Computed values

## diffusion of the pair of substitutional Si and a vacancy on Al sites along the Σ5 (210)[001] symmetric tilt grain boundary in L12 Al3Sc
DFT-PBEsol results
remark: not checked against measurements
segregation energy relative to the same defect in bulk Al3Sc (negative = favourable): -1.34 eV